First-principles data

At the DFT-LDA level, AuCs5O2Te in No. 123 (remark: doubtful) shows a hole mass (harmonic mean over directions) of 1.806 m_e.
According to TASK, CuK2Cl3 in No. 139 has a hole mass (harmonic mean over directions) of 3.823 m_e.
According to BEEF-vdW, TaLu2N3O in No. 71 has a hole mass (harmonic mean over directions) of 0.272 m_e.
At the TASK level, AtBr2Cl in No. 36 shows a hole mass (harmonic mean over directions) of 1.696 m_e.
According to GGA-PBEsol, BaGe2O5 in No. 12 has a hole mass (harmonic mean over directions) of 4.165 m_e.
At the TASK level, Pb2CaTe3 in No. 71 (uniaxial strain ε = +0.5% along [010]) shows a hole mass (harmonic mean over directions) of 0.208 m_e.
According to GGA-PBEsol, Bi2Te3O10 in No. 15 (under biaxial strain of -2.25% in the (001) plane) has a hole mass (harmonic mean over directions) of 1.430 m_e, an energy relative to the unstrained cell of 4.024 meV/atom and a mean in-plane stress, positive in tension of -1.603 GPa.
At the r2SCAN meta-GGA level, In2YRbI6 in No. 146 shows a hole mass (harmonic mean over directions) of 0.800 m_e.
According to SG4, Ba3SiS in No. 74 has a hole mass (harmonic mean over directions) of 0.534 m_e, a shear modulus (Hill average) of 10.11 GPa, a Young's modulus (Hill average) of 27.16 GPa, a Poisson's ratio (Hill average) of 0.344 and a longitudinal speed of sound in a polycrystal of 3.233 km/s.
According to HSE06 hybrid DFT, Rb2SrCdAs2 in P-4m2 (remark: doubtful) has a hole mass (harmonic mean over directions) of 0.884 m_e.
At the LDA+U level, UCs2O2Cl4 in No. 12 (under biaxial strain of +2.25% in the (001) plane) (remark: doubtful) shows a hole mass (harmonic mean over directions) of 4.119 m_e.
At the r²SCAN+D3(BJ) level, Mo3SSe5 in No. 8 (+1.5% equibiaxial strain in (001), other strain components zero) shows a hole mass (harmonic mean over directions) of 0.886 m_e, an energy relative to the unstrained cell of 3.252 meV/atom and a mean in-plane stress, positive in tension of 1.854 GPa.